Computed values

compound	space group	functional	result
Fe5Sn	C2/m	r2SCAN	Fermi-level DOS projected onto Fe 3d orbitals (per eV per Fe atom) 0.44; Fermi-level DOS projected onto Sn 5s orbitals (per eV per Sn atom) 0.034; Fermi-level DOS projected onto Sn 5p orbitals (per eV per Sn atom) 0.26
Sn3Rh4Sr2	Cmce, orthorhombic	r2SCAN	Fermi-level DOS projected onto Sr 4d orbitals (per eV per Sr atom) 0.24; Fermi-level DOS projected onto Rh 4d orbitals (per eV per Rh atom) 0.44; Fermi-level DOS projected onto Sn 5s orbitals (per eV per Sn atom) 0.054; Fermi-level DOS projected onto Sn 5p orbitals (per eV per Sn atom) 0.32
Ga7CuSr2	P-4m2, tetragonal	r2SCAN	Fermi-level DOS projected onto Sr 4d orbitals (per eV per Sr atom) 0.25; Fermi-level DOS projected onto Cu 3d orbitals (per eV per Cu atom) 0.11; Fermi-level DOS projected onto Ga 4s orbitals (per eV per Ga atom) 0.034; Fermi-level DOS projected onto Ga 4p orbitals (per eV per Ga atom) 0.24
RhSr4	Fdd2, orthorhombic	r2SCAN	Fermi-level DOS projected onto Sr 4d orbitals (per eV per Sr atom) 0.55; Fermi-level DOS projected onto Rh 4d orbitals (per eV per Rh atom) 0.13
Ga2CuPt4Fe	P4/mmm, tetragonal	r2SCAN	Fermi-level DOS projected onto Fe 3d orbitals (per eV per Fe atom) 0.79; Fermi-level DOS projected onto Pt 5d orbitals (per eV per Pt atom) 0.24; Fermi-level DOS projected onto Cu 3d orbitals (per eV per Cu atom) 0.11; Fermi-level DOS projected onto Ga 4s orbitals (per eV per Ga atom) 0.050; Fermi-level DOS projected onto Ga 4p orbitals (per eV per Ga atom) 0.25
EuGaGe	P63/mmc	r2SCAN	Fermi-level DOS projected onto Eu 5d orbitals (per eV per Eu atom) 0.53; Fermi-level DOS projected onto Eu 4f orbitals (per eV per Eu atom) 0.62; Fermi-level DOS projected onto Ga 4s orbitals (per eV per Ga atom) 0.027; Fermi-level DOS projected onto Ga 4p orbitals (per eV per Ga atom) 0.22; Fermi-level DOS projected onto Ge 4s orbitals (per eV per Ge atom) 0.010; Fermi-level DOS projected onto Ge 4p orbitals (per eV per Ge atom) 0.15
In7Co2Mg3	C2/c, monoclinic	r2SCAN	Fermi-level DOS projected onto Co 3d orbitals (per eV per Co atom) 0.74; Fermi-level DOS projected onto In 5s orbitals (per eV per In atom) 0.062; Fermi-level DOS projected onto In 5p orbitals (per eV per In atom) 0.28
AuCu2Pt9	P4/mmm, tetragonal	r2SCAN	Fermi-level DOS projected onto Pt 5d orbitals (per eV per Pt atom) 0.83; Fermi-level DOS projected onto Cu 3d orbitals (per eV per Cu atom) 0.24; Fermi-level DOS projected onto Au 5d orbitals (per eV per Au atom) 0.19